DFT results

formula; symmetry; case; functional; ionization potential [eV]
tetragonal MgZn2Se3(100) surface; I-4m2, No. 119; 6.1 Å slab; GGA-PBEsol; 5.70